{"formula": "monoclinic hafnium oxide", "case": "(S_O + W_Hf) complex, charge +1, spin 1/2, on the O site with 4 Hf at a mean 2.20 Å, about C1 symmetry, nucleus: O with 1 W at 1.86 Å and 2 Hf at 2.12 to 2.21 Å, 1.86 Å from the atom with the most spin", "xc": "r2SCAN on HSE06 geometries", "nuclear quadrupole coupling constant of ¹⁷O [MHz]": 2.42, "∫(ρ↑ − ρ↓) dV over the atom's Voronoi cell [electrons]": 0.041}